First-principles data

Crystal, Symmetry, Case, Functional, Remark, Result, lab value
tetragonal Zr4TaN4, No. 87, -, PET-OMAD-S (machine-learned potential), -, wavenumber of the lowest-lying optical phonon at the Brillouin zone centre (negative if imaginary) 113.3 1/cm, -
monoclinic Ba2Sr2SiGeS8, No. 6, -, MS1, doubtful: it includes the strain energy of another functional's geometry, heat of formation -1.67 eV per atom, -
URuAl5, P4/mmm, -, PBEsol, not the ground state, net magnetic moment μ 0.25 Bohr magnetons per atom, -
rhombohedral SrBi2TiO6, No. 146, at 12 GPa, HSE06, -, a 5.799 Å; lattice constant c 13.64 Å; theoretical density 8.146 g cm⁻³; average nearest-neighbour interatomic distance 2.044 Å; smallest first-neighbour distance of bismuth 2.189 Å; first-shell Bi bond distance (max.) 2.417 Å, -
monoclinic gold(III) fluoride, No. 12, on the lattice of CuF3, rev-vdW-DF2, "doubtful: a missing or small moment may come from starting with too little spin, or none", calculated band gap 0.00 eV, -
monoclinic In8N2AsP3Sb2, No. 5, -, SCAN, doubtful: it includes the strain energy of another functional's geometry, heat of formation -0.14 eV per atom, -
Ba3TaS6, C2/m, -, MACE-MPA-0 (machine-learned potential), -, heat of formation -1.50 eV per atom, -
tetragonal TaNb9, No. 123, +2% biaxial strain in the (001) plane, r2SCAN, -, average in-plane stress (σ_xx + σ_yy)/2 (tensile > 0) 3.982 GPa, -
monoclinic CoNi2, No. 12, -1% uniaxial strain along [010], PBEsol, -, calculated band gap 0.00 eV, -
monoclinic HfNbSi4C6, No. 8, -, MACE-MPA-0 (machine-learned potential), without LO-TO splitting, highest-frequency Γ mode without LO–TO splitting 585 1/cm, -
triclinic C5H13N3O3, No. 2, +2% biaxial strain in the (001) plane, r²SCAN+rVV10, -, calculated direct band gap 4.193 eV, -
triclinic In2AlGaSe6, No. 1, -, PBEsol0, -, calculated direct band gap 2.553 eV, -
Hg4SiGe3, R3m, -, PBEsol, -, heat of formation 0.27 eV per atom, -
cubic TiPd7, No. 225, at 3 GPa, r2SCAN, -, a 7.777 Å; theoretical density 11.19 g cm⁻³; average nearest-neighbour interatomic distance 2.750 Å; mean Ti-site bond distance (CN = 12) 2.750 Å, -
CdO, Fm-3m, "+1.6% biaxial strain in the (001) plane, other dimensions held", PET-OMat-S (machine-learned potential), -, total energy per atom referenced to zero strain 5.507 meV per atom; average in-plane stress (σ_xx + σ_yy)/2 (tensile > 0) 3.898 GPa, -
rhombohedral sulfur, No. 166, -, r²SCAN+D3(BJ), -, calculated band gap 0.00 eV, "S (native sulfur, Fddd): band gap 2.6 eV (approximate)"